Computed values

Holes in BiInWO₆ (bismuth indium tungsten oxide) (space group #163) was studied in r2SCAN + SOC, where its thermoelectric power at 600 K and a carrier density of 1e+18 cm⁻³ equals 505 uV/K, its thermoelectric power at 600 K and a carrier density of 1e+19 cm⁻³ equals 309 uV/K, its thermoelectric power at 600 K and a carrier density of 1e+20 cm⁻³ equals 138 uV/K and its thermoelectric power at 600 K and a carrier density of 1e+21 cm⁻³ equals 68 uV/K.
Electron carriers in ordered BaAgAs₀.₅P₀.₅ (space group #187) was studied in HSE06 + SOC, where its thermoelectric power at 600 K and a carrier density of 1e+18 cm⁻³ equals -667 uV/K, its thermoelectric power at 600 K and a carrier density of 1e+19 cm⁻³ equals -473 uV/K, its thermoelectric power at 600 K and a carrier density of 1e+20 cm⁻³ equals -281 uV/K and its thermoelectric power at 600 K and a carrier density of 1e+21 cm⁻³ equals -120 uV/K.
Electron carriers in beta-stannous sulfide was studied in r2SCAN + SOC (remark: The undoped crystal's own electrons and holes change the coefficient by 10 μV/K or more up to 10¹⁸ per cm³ at 600 K and up to 10¹⁹ at 900 K, and the second set's often at heavier doping and lower temperature too. Those values, of which some even have their sign reversed, hang on the gap, and on giving electrons and holes the same relaxation time. r2SCAN usually makes a gap too narrow. HSE06 gives these bands a gap of 0.55 eV), where its thermoelectric power at 600 K and a carrier density of 1e+18 cm⁻³ equals -142 uV/K, its thermoelectric power at 600 K and a carrier density of 1e+19 cm⁻³ equals -254 uV/K and its thermoelectric power at 600 K and a carrier density of 1e+20 cm⁻³ equals -100 uV/K.
Holes in InNbO3 (space group R-3) was studied in r2SCAN + SOC (remark: The undoped crystal's own electrons and holes change the coefficient by 10 μV/K or more up to 10¹⁸ per cm³ at 900 K, and the second set's often at heavier doping and lower temperature too. Those values hang on the gap, and on giving electrons and holes the same relaxation time. r2SCAN usually makes a gap too narrow. HSE06 gives these bands a gap of 1.53 eV), where its thermoelectric power at 600 K and a carrier density of 1e+18 cm⁻³ equals 513 uV/K, its thermoelectric power at 600 K and a carrier density of 1e+19 cm⁻³ equals 317 uV/K, its thermoelectric power at 600 K and a carrier density of 1e+20 cm⁻³ equals 140 uV/K and its thermoelectric power at 600 K and a carrier density of 1e+21 cm⁻³ equals 39 uV/K.
Within r2SCAN + SOC, electrons in KYS2 (space group R-3m) is found to have a thermoelectric power at 600 K and a carrier density of 1e+18 cm⁻³ of -632 uV/K, a thermoelectric power at 600 K and a carrier density of 1e+19 cm⁻³ of -434 uV/K, a thermoelectric power at 600 K and a carrier density of 1e+20 cm⁻³ of -242 uV/K and a thermoelectric power at 600 K and a carrier density of 1e+21 cm⁻³ of -87 uV/K.
Within r2SCAN + SOC, electrons in InGaN2 (space group Pmc21) is found to have a thermoelectric power at 600 K and a carrier density of 1e+18 cm⁻³ of -299 uV/K and a thermoelectric power at 600 K and a carrier density of 1e+19 cm⁻³ of -129 uV/K.
Within HSE06 + SOC, holes in CsTa(PO₄)₂ (space group #12) (remark: The holes are so heavy that they may hop rather than move in bands, which the calculation assumes) is found to have a thermoelectric power at 600 K and a carrier density of 1e+18 cm⁻³ of 784 uV/K, a thermoelectric power at 600 K and a carrier density of 1e+19 cm⁻³ of 586 uV/K, a thermoelectric power at 600 K and a carrier density of 1e+20 cm⁻³ of 388 uV/K and a thermoelectric power at 600 K and a carrier density of 1e+21 cm⁻³ of 193 uV/K.
Within HSE06 + SOC, holes in SrCa₅S₆ (strontium calcium sulfide) (space group #12) is found to have a thermoelectric power at 600 K and a carrier density of 1e+18 cm⁻³ of 636 uV/K, a thermoelectric power at 600 K and a carrier density of 1e+19 cm⁻³ of 439 uV/K, a thermoelectric power at 600 K and a carrier density of 1e+20 cm⁻³ of 251 uV/K and a thermoelectric power at 600 K and a carrier density of 1e+21 cm⁻³ of 107 uV/K.
Holes in Ca2NF (space group Fd-3m) was studied in HSE06 + SOC (remark: The holes are so heavy that they may hop rather than move in bands, which the calculation assumes), where its thermoelectric power at 600 K and a carrier density of 1e+18 cm⁻³ equals 900 uV/K, its thermoelectric power at 600 K and a carrier density of 1e+19 cm⁻³ equals 701 uV/K, its thermoelectric power at 600 K and a carrier density of 1e+20 cm⁻³ equals 503 uV/K and its thermoelectric power at 600 K and a carrier density of 1e+21 cm⁻³ equals 304 uV/K.
Within r2SCAN + SOC, holes in Ba2TiSe3S (space group Immm) (remark: The undoped crystal's own electrons and holes change the coefficient by 10 μV/K or more up to 10²⁰ per cm³ at 300 K, up to 10²⁰ at 600 K and up to 10²¹ at 900 K, and the second set's often at heavier doping and lower temperature too. Those values, of which some even have their sign reversed, hang on the gap, and on giving electrons and holes the same relaxation time. r2SCAN usually makes a gap too narrow. HSE06 gives these bands a gap of 0.36 eV) is found to have a thermoelectric power at 600 K and a carrier density of 1e+18 cm⁻³ of -26 uV/K, a thermoelectric power at 600 K and a carrier density of 1e+19 cm⁻³ of -17 uV/K, a thermoelectric power at 600 K and a carrier density of 1e+20 cm⁻³ of 81 uV/K and a thermoelectric power at 600 K and a carrier density of 1e+21 cm⁻³ of 108 uV/K.
Holes in Sr₂Mg(BO₃)₂ (space group #166) was studied in r2SCAN + SOC, where its thermoelectric power at 600 K and a carrier density of 1e+18 cm⁻³ equals 646 uV/K, its thermoelectric power at 600 K and a carrier density of 1e+19 cm⁻³ equals 448 uV/K, its thermoelectric power at 600 K and a carrier density of 1e+20 cm⁻³ equals 255 uV/K and its thermoelectric power at 600 K and a carrier density of 1e+21 cm⁻³ equals 97 uV/K.
Within HSE06 + SOC, holes in TeS (space group #1) is found to have a thermoelectric power at 600 K and a carrier density of 1e+18 cm⁻³ of 613 uV/K, a thermoelectric power at 600 K and a carrier density of 1e+19 cm⁻³ of 417 uV/K, a thermoelectric power at 600 K and a carrier density of 1e+20 cm⁻³ of 236 uV/K and a thermoelectric power at 600 K and a carrier density of 1e+21 cm⁻³ of 89 uV/K.
Within HSE06 + SOC, holes in NASICON-type NaSn₂(PO₄)₃ (space group #148) (remark: The holes are so heavy that they may hop rather than move in bands, which the calculation assumes) is found to have a thermoelectric power at 600 K and a carrier density of 1e+18 cm⁻³ of 806 uV/K, a thermoelectric power at 600 K and a carrier density of 1e+19 cm⁻³ of 608 uV/K, a thermoelectric power at 600 K and a carrier density of 1e+20 cm⁻³ of 409 uV/K and a thermoelectric power at 600 K and a carrier density of 1e+21 cm⁻³ of 213 uV/K.
Electron carriers in rhombohedral caesium lead fluoride was studied in r2SCAN + SOC, where its thermoelectric power at 600 K and a carrier density of 1e+18 cm⁻³ equals -543 uV/K, its thermoelectric power at 600 K and a carrier density of 1e+19 cm⁻³ equals -345 uV/K, its thermoelectric power at 600 K and a carrier density of 1e+20 cm⁻³ equals -156 uV/K and its thermoelectric power at 600 K and a carrier density of 1e+21 cm⁻³ equals -41 uV/K.
Within HSE06 + SOC, electrons in β-PbO (space group Pbcm) is found to have a thermoelectric power at 600 K and a carrier density of 1e+18 cm⁻³ of -576 uV/K, a thermoelectric power at 600 K and a carrier density of 1e+19 cm⁻³ of -379 uV/K, a thermoelectric power at 600 K and a carrier density of 1e+20 cm⁻³ of -191 uV/K and a thermoelectric power at 600 K and a carrier density of 1e+21 cm⁻³ of -52 uV/K.
Within HSE06 + SOC, holes in ordered Mg₀.₂₅Zn₀.₇₅O (space group #8) is found to have a thermoelectric power at 600 K and a carrier density of 1e+18 cm⁻³ of 766 uV/K, a thermoelectric power at 600 K and a carrier density of 1e+19 cm⁻³ of 568 uV/K, a thermoelectric power at 600 K and a carrier density of 1e+20 cm⁻³ of 372 uV/K and a thermoelectric power at 600 K and a carrier density of 1e+21 cm⁻³ of 189 uV/K.
Within HSE06 + SOC, holes in orthorhombic bismuth vanadium tetraoxide is found to have a thermoelectric power at 600 K and a carrier density of 1e+18 cm⁻³ of 737 uV/K, a thermoelectric power at 600 K and a carrier density of 1e+19 cm⁻³ of 538 uV/K, a thermoelectric power at 600 K and a carrier density of 1e+20 cm⁻³ of 342 uV/K and a thermoelectric power at 600 K and a carrier density of 1e+21 cm⁻³ of 156 uV/K.
Within r2SCAN + SOC, holes in Pd2Sc2O7 (space group Fd-3m) is found to have a thermoelectric power at 600 K and a carrier density of 1e+18 cm⁻³ of 815 uV/K, a thermoelectric power at 600 K and a carrier density of 1e+19 cm⁻³ of 616 uV/K, a thermoelectric power at 600 K and a carrier density of 1e+20 cm⁻³ of 418 uV/K and a thermoelectric power at 600 K and a carrier density of 1e+21 cm⁻³ of 222 uV/K.
Within r2SCAN + SOC, holes in ordered Ba₀.₂₅Sr₀.₇₅O (space group #65) is found to have a thermoelectric power at 600 K and a carrier density of 1e+18 cm⁻³ of 801 uV/K, a thermoelectric power at 600 K and a carrier density of 1e+19 cm⁻³ of 603 uV/K, a thermoelectric power at 600 K and a carrier density of 1e+20 cm⁻³ of 407 uV/K and a thermoelectric power at 600 K and a carrier density of 1e+21 cm⁻³ of 227 uV/K.
Holes in Mg₅Si₂O₈F₂ (space group #14) was studied in HSE06 + SOC, where its thermoelectric power at 600 K and a carrier density of 1e+18 cm⁻³ equals 758 uV/K, its thermoelectric power at 600 K and a carrier density of 1e+19 cm⁻³ equals 560 uV/K, its thermoelectric power at 600 K and a carrier density of 1e+20 cm⁻³ equals 362 uV/K and its thermoelectric power at 600 K and a carrier density of 1e+21 cm⁻³ equals 164 uV/K.
Within r2SCAN + SOC, holes in AgAlSeS (space group #24) is found to have a thermoelectric power at 600 K and a carrier density of 1e+18 cm⁻³ of 763 uV/K, a thermoelectric power at 600 K and a carrier density of 1e+19 cm⁻³ of 565 uV/K, a thermoelectric power at 600 K and a carrier density of 1e+20 cm⁻³ of 369 uV/K and a thermoelectric power at 600 K and a carrier density of 1e+21 cm⁻³ of 185 uV/K.
Within r2SCAN + SOC, electron carriers in bismuth metaphosphate (BiP₃O₉) (space group #14) is found to have a thermoelectric power at 600 K and a carrier density of 1e+18 cm⁻³ of -748 uV/K, a thermoelectric power at 600 K and a carrier density of 1e+19 cm⁻³ of -550 uV/K, a thermoelectric power at 600 K and a carrier density of 1e+20 cm⁻³ of -351 uV/K and a thermoelectric power at 600 K and a carrier density of 1e+21 cm⁻³ of -156 uV/K.
Within r2SCAN + SOC, holes in Ba₂LuBiO₆ (barium lutetium bismuth oxide) (space group #148) is found to have a thermoelectric power at 600 K and a carrier density of 1e+18 cm⁻³ of 809 uV/K, a thermoelectric power at 600 K and a carrier density of 1e+19 cm⁻³ of 611 uV/K, a thermoelectric power at 600 K and a carrier density of 1e+20 cm⁻³ of 412 uV/K and a thermoelectric power at 600 K and a carrier density of 1e+21 cm⁻³ of 216 uV/K.
Within HSE06 + SOC, electron carriers in CaSn₄Te₅ (calcium tin telluride) (space group #71) is found to have a thermoelectric power at 600 K and a carrier density of 1e+18 cm⁻³ of -441 uV/K, a thermoelectric power at 600 K and a carrier density of 1e+19 cm⁻³ of -306 uV/K, a thermoelectric power at 600 K and a carrier density of 1e+20 cm⁻³ of -154 uV/K and a thermoelectric power at 600 K and a carrier density of 1e+21 cm⁻³ of -83 uV/K.